Within r2SCAN+rVV10, the reaction PH3(g) + Cl* → PH2* + HCl(g) (exchange with a surface group; the molecule's H atom bonds to the surface group's Cl atom, and the rest of the molecule stays on the surface) at a surface In atom at the trench's edge on otherwise adsorbate-free β2(2×4) InAs(001) (co-adsorbed H on an adjacent As, slab supercell with 2.96 nm² surface area per side) is found to have a zero-point energy correction to the adsorption energy before reaction of 0.07 eV and a change in the reaction energy on including ZPE, for separated reactants going to separated products of -0.03 eV. Within r2SCAN+rVV10, the reaction SiF4(g) → SiF3* + F* (dissociative adsorption; SiF3 goes to the C atom and F to the Si atom) at an atom of a step's edge and the lower terrace's nearest (bare C and bare Si) on otherwise H-covered 4H-SiC(0001) with bilayer steps (2.62 nm² cell) is found to have a zero-point energy correction to the adsorption energy before reaction of 0.01 eV and a change in the product's energy relative to the separated reactants on including ZPE of 0.07 eV.